First-principles data

Crystal; Space group; Functional; Remark; Mixing enthalpy with respect to I-4m2 TiRuIrSn and I-4m2 TiRuPtSn [meV atom⁻¹]
orthorhombic Ti3Ru3Ir2PtSn3; Imm2; LDA; doubtful: it includes the strain energy of another functional's geometry; -1.595